| Crystal | Space group | System | Method | Remark | Result |
|---|---|---|---|---|---|
| threefold-coordinated Si atom with one dangling bond and three Si neighbours, near the interface between Al2O3 and Si(001) | - | 0.9 Å into the Si from interface 1, the upper (001) face of Si against Al2O3, total charge 0, reaction: Si• + H2O → Si-OH + H | r2SCAN + harmonic transition-state theory | one path at one site in one model; the bonds that change differ from those named; the released atom ends up bonded, not free; only H's modes are counted; no tunnelling; not checked against measurements | ratio of reverse rate constants for H and D, k_r(H)/k_r(D), at 125 °C 2.7; ratio of reverse rate constants for H and D, k_r(H)/k_r(D), at 400 °C 1.9 |
| tetragonal P42/nmc Hf0.5Zr0.5O2 with Ca substituting 9.38% of the cation sites and charge-compensating vacancies on 4.69% of the O sites | - | σ = 0, single SQS configuration, Zr15Hf14Ca3O61 | r2SCAN+rVV10 | the tetragonal cell is distorted, and is tetragonal only on average; nearer to cubic than to tetragonal | effective coordination number of O 3.5; average first-shell bond length of O 2.152 angstrom |
| H-terminated Ge(100)-(2×1) (one H per dimer atom) | - | band of the N-C stretch of CH3 bonded to N (mixed with the skeletal bend at Hf bonded to Ge and three N; N-C stretch of CH2 bonded to C and N; the higher in wavenumber of 2 such; one mode per cell) at the reacting site after the step Ge-H* + Hf(NEtMe)4 → Ge-Hf(NEtMe)3* + HNEtMe, 1.3 nm² supercell | rev-vdW-DF2 | the product may have lower forms | mean bond distance of the stretching bonds 1.457 angstrom |
| a-InGaZnO4 (low density, 5.24 g/cc) | - | O atom (of a hydroxyl; neighbours Zn at 2.05 Å (which has 4 O), In at 2.16 Å (5 O); H at 0.962 Å; 0.96 Å from the defect) at interstitial H (charge -1; as a hydroxyl; nearest metals Zn at 2.7 Å, In at 2.8 Å, Ga at 2.8 Å, In at 3.0 Å and Zn at 3.1 Å) | r2SCAN meta-GGA | such values missed their lab check; a learned potential made the glass; metals trap two of the electrons, and in HSE06 such forms are almost never as stable as charge +1; includes a lasting rearrangement of the glass | ¹⁷O quadrupolar coupling constant C_Q -7.27 MHz; EFG asymmetry parameter η 0.57 |
| zinc blende SiGe | F-43m | Sb interstitial migration, an ordered alloy, path: the lowest for long-range travel within one plane, charge -1 | r2SCAN meta-GGA | a rival form or path lies close; not checked against measurements | diffusion barrier at -1.5% volume change under isotropic (hydrostatic) strain 0.951 eV; diffusion barrier at +1.5% volume change under isotropic (hydrostatic) strain 0.916 eV; diffusion barrier with -2% equibiaxial strain applied in the (001) plane (most favourable orientation) 1.234 eV; diffusion barrier with +2% equibiaxial strain applied in the (001) plane (most favourable orientation) 0.970 eV; lowest migration barrier over all orientations with uniaxial stress along [110] giving -1% strain 0.989 eV; lowest migration barrier over all orientations with uniaxial stress along [110] giving +1% strain 0.929 eV |
| isolated neutral Zn–Kr atom pair | - | collision: head-on, energy: CM frame, electronic state: lowest found | scalar-relativistic LDA | not checked against measurements | apsis of the collision at 1 eV 2.286 angstrom; apsis of the collision at 3 eV 1.955 angstrom; apsis of the collision at 10 eV 1.613 angstrom; apsis of the collision at 30 eV 1.328 angstrom; apsis of the collision at 100 eV 1.037 angstrom; apsis of the collision at 300 eV 0.809 angstrom |
| the gas-phase dissociation GeOI2⁻ → GeOI⁻ + I | - | - | ωB97M-V//ωB97X-D3(BJ) | not checked against measurements | dissociation energy (T = 0 K) 1.09 eV |
| bare tungsten(110) | - | reaction [C5H14NSi]* + AlMe2(OiPr) → Me* + [C5H14NSi]AlMe(OiPr)* (AlMe2(OiPr) = isopropoxodimethylaluminium) at a full inhibitor layer of (dimethylamino)trimethylsilane (bound by SiMe3(NMe2) → SiC5H14N* + ½ H2; 2.0 per nm²), at a gas pressure of 10 Pa, in a 1.48 nm² simulation cell | transition-state theory on rev-vdW-DF2//r2SCAN+rVV10 | not checked against measurements; no saddle was found; other bonds change too; the product can fall back, so it assumes a further step that takes 1 s; the products lie above the transition state; with estimated vibrations | log10 of the site-normalized net reaction rate in s⁻¹ at 150 °C, with competing channels neglected -12.6; log10 of the site-normalized net reaction rate in s⁻¹ at 250 °C, with competing channels neglected -13.3; log10 of the site-normalized net reaction rate in s⁻¹ at 350 °C, with competing channels neglected -13.7 |